formula, space group, case, method, remark, result
Re₂Al, "I4/mmm, No. 139", "randomly distributed Re_Al substitutional defects, concentration 19% on the aluminum sublattice, 6.2 per 100 sites overall", PBEsol, -, density 16.7 g/cm3; ΔV/V0 vs. the defect-free crystal with equal site count (uncertainty ≥ 0.5 percentage points) 0.7 %
"Si:Hf₀.₅Zr₀.₅O₂, monoclinic P21/c, with Si on 6.25% of cation sites and uncompensated V_O on 3.12% of O sites", -, "cell and ions relaxed to zero stress, single Hf₁₅Zr₁₅Si₂O₆₂ SQS cell", r2SCAN+rVV10, -, density 7.697 g/cm3; ω_eff of the polar phonons 345 cm⁻¹
polar Pca2₁ phase of ZrO₂ with 12.5 cat.% Y and 12.5 cat.% Nb, -, "cell and ions relaxed to zero stress, single Zr₂₄Y₄Nb₄O₆₄ SQS cell", r2SCAN+rVV10, -, density 5.980 g/cm3; ω_eff of the polar phonons 289 cm⁻¹
polar orthorhombic (Pca21) Hf₀.₅Zr₀.₅O₂ with Sr on 3.12% of the cation sites and compensating vacancies on 1.56% of the O sites, -, "(001) film, in-plane biaxial strain +1%, a single quasi-random Zr₁₆Hf₁₅SrO₆₃ configuration", r2SCAN+rVV10, -, density 7.931 g/cm3; ω_eff of the polar phonons 292 cm⁻¹
"oxygen-deficient monoclinic ZrO₂ (P21/c) with Y at a cation fraction of 12.5%, compensating vacancies at 3.12% of the oxygen positions and plane-by-plane dopant filling of contiguous cation planes normal to the polar cell's b axis", -, Zr₂₈Y₄O₆₂ cell at its equilibrium lattice parameters, r2SCAN+rVV10, -, density 5.684 g/cm3; ω_eff of the polar phonons 338 cm⁻¹
"Ti-substituted Pca2₁ ZrO₂, 6.25% of cation sites", -, "(001) film, in-plane biaxial strain -1%, a single quasi-random Zr₃₀Ti₂O₆₄ configuration", r2SCAN+rVV10, -, density 6.038 g/cm3; ω_eff of the polar phonons 305 cm⁻¹
solid-phase GeBr₄, -, "molecular crystal in the P21/c structure, primitive cell of 4 formula units", rev-vdW-DF2, -, density 3.831 g/cm3; unique-axis cell parameter 6.745 Å; lowest non-acoustic phonon frequency at the Gamma point 20 cm⁻¹
wurtzite AlN with Ca on 8.33% of the cation sites and Si on 8.33% of the cation sites, -, "(0001) film at 0% biaxial strain, one quasi-random Al40Ca4Si4N48 cell", r2SCAN+rVV10, -, "density 3.257 g/cm3; effective frequency of polar phonons polarized perpendicular to c 636 cm⁻¹; ω_eff,∥ of the polar phonons (∥ c) 578 cm⁻¹"
"P42/nmc-phase Hf₀.₅Zr₀.₅O₂ whose cation sites are 12.5% Gd and whose O sites are 3.12% vacant, the vacancies compensating the dopant", -, "cell and ions relaxed to zero stress, single Hf₁₄Zr₁₄Gd₄O₆₂ SQS cell", r2SCAN+rVV10, "the tetragonal cell is distorted, and is tetragonal only on average; nearer to cubic than to tetragonal", density 8.279 g/cm3; ω_eff of the polar phonons 253 cm⁻¹
MoSi2, I4/mmm, "randomly placed B atoms on Si sites, 12.2 per 100 lattice sites, or 18% of the Si sites", PBEsol, -, density 6.39 g/cm3; ΔV/V0 vs. the defect-free crystal with equal site count (uncertainty ≥ 0.5 percentage points) -4.8 %
solid Hf(C16H36N4P2)(Me)2 (C16H36N4P2 has SMILES CC(C)(C)[N-]P1N(C(C)(C)C)P([N-]C(C)(C)C)N1C(C)(C)C), -, "molecular crystal, space group P212121, 4 formula units per primitive cell, an ordered model of a disordered crystal", rev-vdW-DF2, -, density 1.526 g/cm3; minimum cell length 9.790 Å; intermediate lattice parameter 14.994 Å; greatest of the three unit-cell edge lengths 16.453 Å
polar orthorhombic (Pca21) Hf₀.₅Zr₀.₅O₂ with Lu on 6.25% of the cation sites and compensating vacancies on 1.56% of the O sites, -, "(001) film, in-plane biaxial strain +2%, a single quasi-random Hf₁₅Zr₁₅Lu₂O₆₃ configuration", r2SCAN+rVV10, -, density 8.080 g/cm3; ω_eff of the polar phonons 284 cm⁻¹
ZrO₂:Te (12.5 cat%) in the monoclinic P21/c phase, -, "cell and ions relaxed to zero stress, single Zr₂₈Te₄O₆₄ SQS cell", r2SCAN+rVV10, -, density 5.911 g/cm3; ω_eff of the polar phonons 314 cm⁻¹
P21/c HfO₂ with 3.12% of the cations replaced by La and 3.12% by Nb, -, "cell and ions relaxed to zero stress, single Hf₃₀LaNbO₆₄ SQS cell", r2SCAN+rVV10, -, density 9.942 g/cm3; ω_eff of the polar phonons 338 cm⁻¹
Sc-substituted m-phase HfO₂ (P21/c) with a Sc cation fraction of 6.25% and a compensating O-vacancy fraction of 1.56%, -, "film constrained in plane to the (111) net of the polar phase, biaxially strained by -3%, own lowest-energy orientation, alloy modeled by one Hf₃₀Sc₂O₆₃ SQS", r2SCAN+rVV10, the monoclinic phase is strongly distorted, density 9.927 g/cm3; ω_eff of the polar phonons 321 cm⁻¹
"tetragonal P42/nmc phase of HfO₂ with Al (3.12% of cation sites) and Gd (3.12% of cation sites), charge-balanced by vacancies on 1.56% of the O sublattice", -, "cell and ions relaxed to zero stress, single Hf₃₀AlGdO₆₃ SQS cell", r2SCAN+rVV10, "the tetragonal cell is distorted, and is tetragonal only on average", density 10.205 g/cm3; ω_eff of the polar phonons 227 cm⁻¹
"polar orthorhombic (Pca21) ZrO2 with La on 6.25% of the cation sites, Ce on 3.12% of the cation sites and compensating vacancies on 1.56% of the O sites", -, "stress-free, one quasi-random Zr29La2CeO63 cell", r2SCAN+rVV10, -, density 6.070 g/cm3; ω_eff of the polar phonons 285 cm⁻¹
"P21/c ZrO₂ co-doped with 6.25% Y and 3.12% Si on the cation sublattice, charge-compensated by vacancies on 1.56% of O sites", -, "cell and ions relaxed to zero stress, single Zr₂₉Y₂SiO₆₃ SQS cell", r2SCAN+rVV10, -, density 5.648 g/cm3; ω_eff of the polar phonons 345 cm⁻¹
solid Li2(diglyme)(hfac)2(H2O), -, "molecular crystal in P-1 with Z = 2 in the primitive cell, ordered approximant of a disordered structure", rev-vdW-DF2, -, density 1.620 g/cm3
IrAl, "Pm-3m, No. 221", "H atoms randomly occupying interstitial sites, 6.1 for every 100 atomic sites of the perfect crystal", PBEsol, "a cell changed shape, which a film might not allow; not fully relaxed", density 13.3 g/cm3; ΔV/V0 vs. the defect-free crystal with equal site count (uncertainty ≥ 0.5 percentage points) 2.2 %
polar orthorhombic (Pca21) ZrO2 with Y on 6.25% of the cation sites and Nb on 6.25% of the cation sites, -, "(001) film at -2% biaxial strain, one quasi-random Zr28Y2Nb2O64 cell", r2SCAN+rVV10, -, density 6.172 g/cm3; ω_eff of the polar phonons 318 cm⁻¹
AuAl, "P2₁/m, No. 11", "chemical (antisite) disorder, chemical long-range order 0.76 on a scale from 0 for random to 1 for ordered", PBEsol, "the perfect host distorts too; a cell changed shape, which a film might not allow", density 10.9 g/cm3; ΔV/V0 vs. the defect-free crystal with equal site count (uncertainty ≥ 0.5 percentage points) 0.3 %
"P42/nmc-phase ZrO₂ whose cation sites are 3.12% Sr and whose O sites are 1.56% vacant, the vacancies compensating the dopant", -, "cell and ions relaxed to zero stress, single Zr₃₁SrO₆₃ SQS cell", r2SCAN+rVV10, -, density 6.020 g/cm3; ω_eff of the polar phonons 198 cm⁻¹
polar orthorhombic (Pca21) HfO2 with N on 1.56% of the anion sites and F on 1.56% of the anion sites, -, Hf₃₂O₆₂NF cell at its equilibrium lattice parameters, r2SCAN+rVV10, -, density 10.534 g/cm3; ω_eff of the polar phonons 313 cm⁻¹